First-principles data

## PrYb3S6 (space group P21/m)
r²SCAN+rVV10 results
total magnetization excluding the 4f moments of praseodymium: 0.00 μB per formula unit

## Rb3CePr2Se6 (space group C2/m)
r²SCAN+rVV10 results
total magnetization excluding the 4f moments of praseodymium: 1 μB per formula unit
μ_0M excluding Pr 4f moments: 0.030 T

## Ce5 N6 Pr1 (space group C2/m)
r2SCAN meta-GGA results
total magnetization excluding the 4f moments of praseodymium: 3.24 μB per formula unit
μ_0M excluding Pr 4f moments: 0.19 T
percentage spin polarisation at E_F without the 4f moments of Pr: 69

## Ce1 K4 Pr3 S8 (space group R3̄m)
r²SCAN+rVV10 results
total magnetization excluding the 4f moments of praseodymium: 1 μB per formula unit
μ_0M excluding Pr 4f moments: 0.026 T